{"compound": "SiHF3 adsorbed on Si-terminated C54-TiSi2(111)", "method": "rev-vdW-DF2", "remark": "a pose with a barely broken bond is lower; some starts fell apart, so it may be short-lived", "change in zero-point energy upon adsorption [eV]": 0.02, "net Bader charge of the adsorbate [e]": -0.05, "ΔWF on adsorption, 1.36 nm² per adsorbate [eV]": 0.23, "highest-frequency harmonic mode of the adsorbate [cm^-1]": 2278}
{"compound": "Al(N(CH3)2)2(iPr-amd) adsorbed on Al/Co-terminated CoAl(110)", "system": "iPr-amd: N,N'-diisopropylacetamidinate", "method": "rev-vdW-DF2", "change in zero-point energy upon adsorption [eV]": 0.07, "net Bader charge of the adsorbate [e]": -0.37, "ΔWF on adsorption, 1.6 nm² per adsorbate [eV]": -1.37, "highest-frequency harmonic mode of the adsorbate [cm^-1]": 3091}